Within r2SCAN+U, Cr$_{3}$Al$_{8}$O$_{15}$ (space group P2/m, #10) is found to have a highest magnetic moment on any atom of 2.83 μB, a saturation magnetization of 0.00 T and an energy advantage of parallel spin alignment over the best alternative arrangement of -362 meV per magnetic atom.
Mn$_{23}$Si$_{6}$ (space group Fm$\bar{3}$m, #225) was studied in DFT (r2SCAN), where its highest magnetic moment on any atom equals 3.65 μB, its saturation magnetization equals 0.18 T and its abs(P(E$_{F}$)) equals 8 %.
Within DFT (r2SCAN), Cu$_{3}$Co$_{2}$La (space group P6/mmm, #191) is found to have a highest magnetic moment on any atom of 1.56 μB, a saturation magnetization of 0.00 T, an abs(P(E$_{F}$)) of 0.00 % and an energy advantage of parallel spin alignment over the best alternative arrangement of -33 meV per magnetic atom.
Within r2SCAN+rVV10, Ba$_{2}$P (space group I4/mmm, #139) (remark: the magnetic order is undecided) is found to have a highest magnetic moment on any atom of 0.05 μB, a saturation magnetization of 0.03 T and an abs(P(E$_{F}$)) of 6 %.